DFT results

Os2NbGa (Fm-3m) was studied in DFT (r2SCAN), where its volume equals 14.9 Å³ per atom.
Sc7HfW12O48 (P1) was studied in DFT (r2SCAN), where its largest atomic moment equals 0.05 μB and its magnetisation equals 0.01 T.
The (001) surface of Cu2CdSnTe4 (I-42m) was studied in HSE06, as a correction to r2SCAN+rVV10, where its ionisation energy by HSE06 equals 4.98 eV and its electron affinity by HSE06 equals 4.29 eV.
SrGa4O7 (C2/c) was studied in DFT (r2SCAN), where its calculated band gap equals 3.21 eV.